DFT-LDA run on Os2AlInO8 (osmium aluminum indium oxide) [P-1, #2] (remark: doubtful: it includes the strain energy of another functional's geometry) finished: mixing enthalpy with respect to P21/c OsAlO4 and P21/c OsInO4 = 20.18 meV/atom